First-principles data

Calculations on rutile TiO2 with 2 Al for Ti and 1 O vacancy in 8 formula units (lowest arrangement found, (001) film clamped to the lattice of RuO2, space group Cm, the ideal rutile cell's axes a ≤ b) with LDA (remark: not checked against measurements; the film keeps a shear from its dopants' order) yield a length of lattice vector a of 4.431 Å, a unit-cell dimension b of 4.431 Å and a c lattice parameter of 2.962 Å. With rev-vdW-DF2, we obtain for the formation of AlI2* and I* from AlI3* on the Al/Rh-terminated RhAl(110) slab with F preadsorbed at an areal density of 11.9 nm⁻² (periodic surface cell of 1.01 square nanometres) (remark: the layer has a lower arrangement that the search missed; the saddle has no imaginary mode on a rigid slab; the surface itself rearranges; counts from the reactant's rearranged layer; may include a further rebuilding of the surface) a dTS(Al-I), breaking bond of 2.69 Å, a net QTAIM charge on the adsorbate in the transition state of 0.79 e and an E_ZPE(TS) − E_ZPE(IS) of -0.01 eV. With r2SCAN+rVV10, we obtain for the etch step (*N)3Si(OH) + H2O(g) → (*N)2Si(OH)2 + *NH (H2O breaking the Si-N back bond) on amorphous Si3N4 with 4.3 NH2 and 4.3 NH per nm² (at the Si that starts bonded to O at 1.65, N at 1.74, N at 1.75 and N at 1.77 Å, whose 1.77 Å bond breaks, 1.16 nm² cell) (remark: one patch of a glass that a learned potential made; one site of one small amorphous model; the surface is metastable, as it has a lower form) a Si-O distance at the transition state (a bond that the reaction forms) of 1.97 Å, a N-H distance at the transition state (a bond that the reaction forms) of 1.16 Å, a scissile O–H bond length in the transition structure of 1.40 Å, a scissile Si–N bond length in the transition structure of 1.97 Å and a lower bound on the imaginary frequency of the transition state of 468 cm^-1. With RPBE//r2SCAN+rVV10, we obtain for the etch step ClF3(g) → ClF (near the surface, with no covalent bond to it) + F (held as an anion, near the surface but with no covalent bond to it) + F (on the site's own Si), with the surface's Si-Si parted (the first reaction of ClF3 near the Si-Si dimer bond of (*Si)2(*SiCl)SiCl) on Si(100)-(2×1), with one Cl on each dimer atom (1.18 nm² cell) (remark: r2SCAN+rVV10 missed its lab check on barriers; a spin crossing wasn't calculated; another bond may react more easily; the path was followed in a higher electronic state) an activation barrier relative to the adsorbed reactants of 0.24 eV, a transition-state energy minus the sum of the isolated reactant energies of 0.77 eV, a back-reaction barrier of 0.76 eV and a largest energy rise from any state to a later one on the reaction profile (overall barrier) of 0.77 eV. Calculations on He in an interstitial position (He_i) in TiC [Fm-3m, No. 225] (other low-energy position, He in place of a host C pushed off-site, He neighbors Ti ×6 and C ×4, He offset 0.43 Å from the nearest regular C lattice site) with PBEsol on rescaled r2SCAN geometries (remark: not checked against measurements) yield an energy above the r2SCAN ground-state configuration (He coordinated by 6 Ti and 4 C, host C displaced from its lattice position, ZPE not included) of -0.05 eV. Calculations on an In atom (bonded to 5 O; 3.66 Å from the defect) at interstitial H (charge -1; as H on metal; nearest metals Zn at 1.6 Å, Zn at 1.7 Å, Ga at 2.5 Å, Zn at 2.5 Å and Ga at 3.0 Å) in amorphous 2:1:3 indium-gallium-zinc oxide with r²SCAN (remark: such values missed their lab check, which had only other elements; a learned potential made the glass; usually not the lowest form at this charge) yield a ¹¹⁵In NMR quadrupolar coupling parameter C_Q of 203 MHz and an electric-field-gradient (EFG) asymmetry η of 0.81. Calculations on interstitial H (charge +1; 1.4 Å into the amorphous SiO2 from the interface at the Si face (0001) of 4H-SiC; nearest its centre are H at 0.0 Å, O at 1.0 Å and Si at 2.4 Å) in a stack of SiO2 (nitrided) on SiC (4H polytype, polar planes) with PBEsol on HSE06 geometries (remark: atoms' shifts narrowly missed their lab check; one small model of the interface) yield an initial-state C 1s XPS shift produced by the defect at a single atomic site 3.0 Å from its center of 0.62 eV, an initial-state N 1s XPS shift produced by the defect at a single atomic site 3.1 Å from its center of 0.83 eV, an initial-state Si 2p XPS shift produced by the defect at a single atomic site 3.2 Å from its center of 0.52 eV, an initial-state C 1s XPS shift produced by the defect at a single atomic site 3.2 Å from its center of 0.69 eV, a defect-induced ΔEB(Si 2p) (initial state, one atom 3.3 Å from the defect center, lower of 2 distinct values there) of 0.54 eV and a defect-induced chemical shift of the silicon 2p binding energy (initial state, one atom, higher-valued of 2 environments at 3.3 Å from the defect centre) of 0.61 eV. With r²SCAN, we obtain for an O atom (bonded to 3 Ga; 3.56 Å from the defect) at interstitial H (charge -1; as H on metal; nearest metals Ga at 1.7 Å, Ga at 1.8 Å, Ga at 2.7 Å, Ga at 3.2 Å and Ga at 3.2 Å) in a-InGaO (In:Ga = 1:5) (remark: such values missed their lab check; a learned potential made the glass; usually not the lowest form at this charge) a ¹⁷O NMR quadrupolar coupling parameter C_Q of 5.69 MHz and an electric-field-gradient (EFG) asymmetry η of 0.81. Calculations on the aqueous oxidation of the Ge-Si bond of GeH(SiH3)(OH)-SiH3 (a cluster model of SiGe) by ClO⁻ (3 further explicit waters, etchant at 1 mol/L, multistep oxidation) with ωB97M-V/SMD//B3LYP-D4 (remark: this method missed its lab check; only the oxidant's O transfer was searched, and its Cl transfer may be much faster; ωB97M-V's barriers for Ge and SiGe are far above those from measured etch rates) yield a contribution of the gas-phase electronic energy to Δ‡G at T = 25 °C of -98.3 kJ mol⁻¹, a contribution of implicit solvation to the free energy of activation at 25 °C of 69.7 kJ mol⁻¹, a ΔZPE‡ at 25 °C of 12.6 kJ mol⁻¹, a finite-temperature enthalpy correction to the Gibbs free energy barrier (without ZPVE) at 25 °C of -4.1 kJ mol⁻¹ and an entropic contribution (−TΔS‡) to the Gibbs free energy of activation at 25 °C of 65.0 kJ mol⁻¹. Calculations on In on Ge's site next to S on Ge's site in diamond-cubic Ge [Fd-3m] (in its lowest form at each charge) with DD-r2SCAN yield a lowest principal elastic dipole moment at charge -1 and EF = Ev (positive sign: defect expands the lattice) of 0.4 eV, an intermediate principal value of the force dipole tensor (elastic dipole, positive for dilation of the crystal) in the -1 charge state, EF at the valence band top of 3.0 eV and a P_max(q = -1, EF = E_VBM), largest eigenvalue of the elastic dipole tensor (positive = expansion) of 14.6 eV. With GGA-PBEsol, we obtain for the band of the Si-O stretch of O bonded to Hf and Si (mixed with the Hf-O stretch of O bonded to Hf and Si; one mode per cell) at the reacting site after the step O-HfCl3* + O → O-HfOCl2* + Cl (earlier: HfCl4 binds at O-H and loses Cl as HCl) on α-cristobalite SiO2(101) with 4.9 single silanols per nm² (1.6 nm² cell) (remark: such values missed their lab check in r2SCAN+rVV10; the product may have lower forms) an ω_harm of 981 cm^-1. With HSE06, we obtain for the Y-vacancy pair (YHf–VO) in o-HfO2 [Pca21, No. 29] (charge 0, spin 1/2, on the O site with 3 Hf at a mean 2.10 Å, about C1 symmetry, nucleus: O with 4 Hf at 2.09 to 2.33 Å, 2.2 Å from the atom with the most spin) (remark: the electron may be partly the host's own; the sign means little, as η is near 1) a ¹⁷O NQCC of 0.96 MHz and an EFG asymmetry (Vxx − Vyy)/Vzz of 0.99.